Computed values

When Pm-3m Ti3AlC(100) on top of Pnma Ca2Ge(100) is calculated with r2SCAN+rVV10, the shortest interatomic distance across the interface is 2.41 Å and the interfacial dipole shift is 2.40 eV.

We ran r2SCAN+rVV10 on Fm-3m NbN(100) on top of F-43m Li2AgSb(100) and found that its shortest interatomic distance across the interface is 1.98 Å and its interfacial dipole shift is 0.262 eV.